Crystal & Functional & Remark & Breaking Br-H bond distance at the TS [Å] & d$_{TS}$(H-O), forming bond [Å] & ν‡ (magnitude of the imaginary frequency, fixed slab) [cm⁻¹] & Q$_{ads}$^TS (Bader, net) [e] & ΔZPE‡ (forward) [eV] \\
\hline
HBr_ads + O_ads -> OH_ads + Br_ads on t-MoSi$_{2}$(112) (Si-terminated) & rev-vdW-DF2 & the surface itself rearranges & 1.55 & 1.48 & 49 & -1.60 & 0.00 \\